First-principles data

compound; system; method; remark; vacuum potential energy step change from the unmodified surface, relative to the deep-slab potential [eV]
HBr-covered hexagonal La2O3(0001) (5.8 HBr per nm², starting from the bare surface); surface area of 1.20 nm² per cell; RPBE//r²SCAN+rVV10; a rebuilt layer, which a real surface needn't reach; 1.58